DFT results

Formula  System  Method  Remark  Result
the reaction CCHCC* → CHC* + C2* on Ir(100)  -  harmonic transition-state theory on optB88-vdW//rev-vdW-DF2  the same calculation in rev-vdW-DF2 missed its lab check on barriers  log10 of the forward rate constant in s⁻¹ (200 °C) -1.3; log10 of the forward rate constant in s⁻¹ (300 °C) 1.3; log10 of the forward rate constant in s⁻¹ (400 °C) 3.2; log10 of the backward rate constant in s⁻¹ (300 °C, per site at unit coverages) 1.3
Hf(NH<sub>3</sub>)I<sub>4</sub>* → HfI<sub>4</sub>* + NH<sub>3</sub>* on Hf/N-terminated HfN(100)  -  harmonic transition-state theory on r2SCAN+rVV10//rev-vdW-DF2  the same calculation in rev-vdW-DF2 missed its lab check on barriers; only an estimate, as no saddle converged  log10 of the forward rate constant in s⁻¹ (200 °C) 4.1; log10 of the forward rate constant in s⁻¹ (300 °C) 5.9; log10 of the forward rate constant in s⁻¹ (400 °C) 7.2; log10 of the backward rate constant in s⁻¹ (300 °C, per site at unit coverages) 5.1
the reaction AlH3(N(CH3)3)* → AlH3* + N(CH3)3* on Al/Ru-terminated RuAl(110)  -  harmonic transition-state theory on rev-vdW-DF2  this method missed its lab check on barriers; it probably has a faster way to split  log10 of the forward rate constant in s⁻¹ (200 °C) 6.9; log10 of the forward rate constant in s⁻¹ (300 °C) 8.1; log10 of the forward rate constant in s⁻¹ (400 °C) 9.0; log10 of the backward rate constant in s⁻¹ (300 °C, per site at unit coverages) 8.7; log10 of the reaction probability per collision from the gas (300 °C) 0.0
reaction Rh(acac)(cod)* → Rh(acac)* + cod* on Rh(111) precovered with 7.6 O per nm²  1.57 nm² cell, acac: acetylacetonate, cod: 1,5-cyclooctadiene  harmonic transition-state theory on optB88-vdW//rev-vdW-DF2  the same calculation in rev-vdW-DF2 missed its lab check on clean surfaces' barriers; the layer rearranges into a higher form than its reference, and a lower one may exist; the layer has a lower arrangement that the search missed; the search may have missed a lower arrangement of the layer; only an estimate, as no saddle converged; may be too fast, as any rise to the separated fragments isn't counted  log10 of the forward rate constant in s⁻¹ (200 °C) -0.3; log10 of the forward rate constant in s⁻¹ (300 °C) 2.2; log10 of the forward rate constant in s⁻¹ (400 °C) 3.9
reaction AlH(Me-amd)* → Al(Me-amd)* + H* on Al-terminated NiAl(100)  Me-amd: N,N'-dimethylacetamidinate  harmonic transition-state theory on rev-vdW-DF2  this method missed its lab check on barriers  log10 of the forward rate constant in s⁻¹ (200 °C) 5.4; log10 of the forward rate constant in s⁻¹ (300 °C) 6.7; log10 of the forward rate constant in s⁻¹ (400 °C) 7.7; log10 of the backward rate constant in s⁻¹ (300 °C, per site at unit coverages) 5.6
reaction Ru(CH2CHCHCH2)(PhEt)* + O* → Ru(PhEt)* + CH2CHCHCH2O* on Ru(10-15) precovered with 5.9 O per nm²  1.69 nm² cell, PhEt: ethylbenzene  harmonic transition-state theory on rev-vdW-DF2  this method missed its lab check on clean surfaces' barriers; the layer rearranges into a higher form than its reference, and a lower one may exist; the search may have missed a lower arrangement of the layer; only an estimate, as no saddle converged; may be too fast, as any rise to the separated fragments isn't counted  log10 of the forward rate constant in s⁻¹ (200 °C, per site at unit coverages) 7.5; log10 of the forward rate constant in s⁻¹ (300 °C, per site at unit coverages) 8.4; log10 of the forward rate constant in s⁻¹ (400 °C, per site at unit coverages) 9.1
reaction CoCp(CO)2* → Co(cyclo[CCHCHCHCH])(CO)2* + H* on Co/Si-terminated CoSi(100) precovered with 15.4 H per nm²  1.56 nm² cell  harmonic transition-state theory on optB88-vdW//rev-vdW-DF2  the same calculation in rev-vdW-DF2 missed its lab check on clean surfaces' barriers; the barrier may be too high, as the path starts above the reactants' lowest state; may be too fast, as any rise to the separated fragments isn't counted  log10 of the forward rate constant in s⁻¹ (200 °C) 5.8; log10 of the forward rate constant in s⁻¹ (300 °C) 7.0; log10 of the forward rate constant in s⁻¹ (400 °C) 7.8; log10 of the reaction probability per collision from the gas (300 °C, if the layer doesn't block it) -0.1
SiH<sub>2</sub>I<sub>2</sub>* ⟶ SiHI<sub>2</sub>* + H* on a 10.1 nm⁻² F-precovered, Si-terminated PtSi(011) surface (b < a < c)  1.58 nm² cell  harmonic transition-state theory on optB88-vdW//rev-vdW-DF2  the same calculation in rev-vdW-DF2 missed its lab check on clean surfaces' barriers; the surface itself rearranges; the layer rearranges into a lower form than its reference; an adsorbed state may be short-lived; it may split as it lands; the layer has a lower arrangement that the search missed; counts from the reactant's rearranged layer; the top may be too high, as its layer is in a higher form than the reactant's; may include a further rebuilding of the surface  log10 of the forward rate constant in s⁻¹ (200 °C) 8.5; log10 of the forward rate constant in s⁻¹ (300 °C) 9.0; log10 of the forward rate constant in s⁻¹ (400 °C) 9.4